Calculations on Li2Si (R-3m) with PBE yield a density of states within about 0.4 eV of the Fermi energy of 0.183 states/eV per atom. With revPBE, we obtain for a neutral Co interstitial in IrCoNiSi6 (Imm2) (36-atom cell) a density of states within about 0.4 eV of the Fermi energy of 0.245 states/eV per atom. With optB88-vdW, we obtain for diamond-cubic Ge (Fd-3m) a density of states within about 0.4 eV of the Fermi energy of 0.036 states/eV per atom. Calculations on TiNbC2 (P4/mmm) with LDA (VWN) yield a density of states within about 0.4 eV of the Fermi energy of 0.311 states/eV per atom.